Calculated properties

[r2SCAN meta-GGA] SnCuSm (P63/mmc): Sm 5d electron count per atom (filled states) = 2.2, occupied Sm 5d band center relative to the Fermi level = -2.33 eV, Cu 3d electron count per atom (filled states) = 9.7, occupied Cu 3d band center relative to the Fermi level = -3.15 eV, Sn 5s electron count per atom (filled states) = 1.4, occupied Sn 5s band center relative to the Fermi level = -7.83 eV
[r2SCAN+rVV10] BaPd2Bi2 (I4/mmm): Bi 6p electron count per atom (filled states) = 3.7, occupied Bi 6p band center relative to the Fermi level = -3.01 eV